First-principles data

| Crystal | System | Theory | Remark | net Bader charge of the sulfur atom in the ground state [e] |
|---|---|---|---|---|
| α-cristobalite SiO2(101) with 4.9 single silanols per nm² | S atom (in C2H6OSSb; bonded to H and Sb) of the adsorbed product of the step O-Sb(OEt)2* + H2S → O-Sb(OEt)(SH)* + EtOH (earlier: Sb(OEt)3 binds at O-H and loses OEt as EtOH), coverage 0.61 per nm² | r²SCAN on r²SCAN+rVV10 geometries | the product may have lower forms | -0.39 |